First-principles data

Q: What does PBEsol give for vacancy-compensated Ba-doped Pca2₁ HfO2, Ba on 3.12% of cation sites and vacancies on 1.56% of O sites ((111) film at -2% biaxial strain, one quasi-random Hf31BaO63 cell, single domain, axis 1 the long one and 3 along the polarization as counted from fluorite) (remark: not checked against measurements)?
A: The elastic tensor component C44 is 91 GPa, the elastic tensor component C55 is 94 GPa and the elastic tensor component C66 is 128 GPa.

Task: estimate the HSE06 result for polar orthorhombic (Pca21) ZrO2 with Cd on 6.25% of the cation sites and compensating vacancies on 3.12% of the O sites (stress-free, one quasi-random Zr30Cd2O62 cell, single domain, axis 1 the long one and 3 along the polarization as counted from fluorite) (remark: not checked against measurements).
Answer: elastic tensor component C44 78 GPa, elastic tensor component C55 69 GPa and elastic tensor component C66 101 GPa

Q: What does r2SCAN+rVV10 give for polar orthorhombic Hf0.5Zr0.5O2 whose cation sites are 3.12% Al and 3.12% Sc, with 1.56% of the O sites vacant to compensate (stress-free, one quasi-random Hf15Zr15AlScO63 cell, single domain, axis 1 the long one and 3 along the polarization as counted from fluorite) (remark: not checked against measurements)?
A: The elastic tensor component C44 is 84 GPa, the elastic tensor component C55 is 79 GPa and the elastic tensor component C66 is 117 GPa.